| compound | symmetry | case | theory | remark | decrease in the lattice contribution to the thermal conductivity at 300 K [%] | excess thermal resistivity at 300 K [m K/kW] |
|---|---|---|---|---|---|---|
| 4H-CSi | - | Na_Si center, 4H structure, k site of the Si sublattice, charge state 0, 2S = 3, n_def = 1e20 cm⁻³, isotropic average | r2SCAN + T-matrix and Boltzmann transport | this method missed its lab check; leaves out scattering by the defect's spin or reorientation; the change in the bonds probably reaches beyond the atoms calculated | 58 | 3.3 |
| wurtzite GaN | - | Br_N center, charge state +2, free-carrier scattering neglected, defect concentration 1 × 10²⁰ cm⁻³, directionally averaged | r2SCAN + T-matrix and Boltzmann transport | this method missed its lab check on dopants that give free carriers; the defect's scattering is probably a little low | 59 | 6.0 |
| wurtzite AlN | - | As_i center, charge state -1, free-carrier scattering neglected, defect concentration 1 × 10²⁰ cm⁻³, directionally averaged | HSE06 (partly with r2SCAN force constants) + T-matrix and Boltzmann transport | the same calculation in r2SCAN missed its lab check on dopants that give free carriers; the defect's scattering is probably a little low; rough, as a distortion around the defect is nearly unstable | 79 | 11 |
| zinc-blende InP | F-43m | V on In's site, neutral, 2 unpaired electrons, 1e20 defects/cm³ | PBEsol (partly with r2SCAN force constants) + T-matrix and Boltzmann transport | the same calculation in r2SCAN missed its lab check; leaves out scattering by the defect's spin or reorientation | 47 | 17 |
| α-Ga2O3 | - | As_Ga center, charge state +2, free-carrier scattering neglected, defect concentration 1 × 10²⁰ cm⁻³, directionally averaged | HSE06 (partly with r2SCAN force constants) + T-matrix and Boltzmann transport | the same calculation in r2SCAN missed its lab check on dopants that give free carriers; the defect's scattering is probably a little low | 5.9 | 4.3 |
| ZnInGaO4 (zinc indium gallium oxide) | R3m | Li_Ga center, ordered host, defect charge -2, defect density 1E20/cm³, carrier scattering of phonons omitted, direction-averaged | PBEsol (partly with r2SCAN force constants) + T-matrix and Boltzmann transport | the same calculation in r2SCAN missed its lab check on dopants that give free carriers; the defect's scattering is probably a little low; the real, disordered material conducts heat much less well; probably a little high, from the phonon mesh | 14 | 7.1 |
| zinc-blende AsGa | - | Ag_Ga center, q = -2, defect density 1×10²⁰ cm⁻³, without phonon-carrier scattering | r2SCAN + T-matrix and Boltzmann transport | this method missed its lab check on dopants that give free carriers; the defect's scattering is probably a little low | 44 | 18 |
| alpha-Al2O3 | R-3c | Pt on Al's site, charge +1, no free-carrier scattering, 1e20 defects/cm³, averaged over directions | r2SCAN + T-matrix and Boltzmann transport | this method missed its lab check on dopants that give free carriers; the defect's scattering is probably a little low | 35 | 14 |
| c-AsB | - | Si_B center, q = +1, defect density 1×10²⁰ cm⁻³, without phonon-carrier scattering | PBEsol (partly with r2SCAN force constants) + T-matrix and Boltzmann transport | the same calculation in r2SCAN missed its lab check on dopants that give free carriers | 78 | 2.8 |
| wurtzite ZnO | P63mc | Bi on Zn's site, charge +1, no free-carrier scattering, 1e20 defects/cm³, averaged over directions | PBEsol (partly with r2SCAN force constants) + T-matrix and Boltzmann transport | the same calculation in r2SCAN missed its lab check on dopants that give free carriers; the defect's scattering is probably a little low | 50 | 22 |
| c-Si | - | Al_i center, q = +1, defect density 1×10²⁰ cm⁻³, without phonon-carrier scattering | r2SCAN + T-matrix and Boltzmann transport | this method missed its lab check on dopants that give free carriers | 35 | 3.3 |
| B1 MgO | - | Al_i center, q = +3, defect density 1×10²⁰ cm⁻³, without phonon-carrier scattering | HSE06 (partly with r2SCAN force constants) + T-matrix and Boltzmann transport | the same calculation in r2SCAN missed its lab check on dopants that give free carriers; the defect's scattering is probably a little low | 42 | 13 |
| cubic In2O3 | - | indium monovacancy (V_In), In site with S6 symmetry, charge state -3, free-carrier scattering neglected, defect concentration 1 × 10²⁰ cm⁻³ | PBEsol (partly with r2SCAN force constants) + T-matrix and Boltzmann transport | the same calculation in r2SCAN missed its lab check on dopants that give free carriers; the defect's scattering is probably a little low; a lower structure may have been missed; this charge state may not be the stable one | 32 | 36 |
| zinc-blende AsIn | F-43m | Al_In center, charge q = 0, n_def = 1×10²⁰ cm⁻³ | HSE06 (partly with r2SCAN force constants) + T-matrix and Boltzmann transport | the same calculation in r2SCAN missed its lab check | 23 | 11 |
| diamond (C) | - | Ge_C center, charge q = 0, n_def = 1×10²⁰ cm⁻³ | PBEsol (partly with r2SCAN force constants) + T-matrix and Boltzmann transport | the same calculation in r2SCAN missed its lab check | 75 | 1.3 |